Calculated properties

trigonal Zn2GeSe3 (P3m1) / GW (G0W0 from PBE) / calculated band gap: 1.59 eV
SiO2 (P6222), +2% biaxial strain in the (0001) plane, other dimensions held / PBE+D3(BJ) (remark: doubtful) / hole conductivity effective mass (directional harmonic mean): 3.008 mₑ
monoclinic NaCrP2O7 (P2_1) / PBE+U / net magnetic moment μ: 0.27 μ_B/atom
rhombohedral LiSbS3 (R3c) / PBE / E_form: -0.36 eV per atom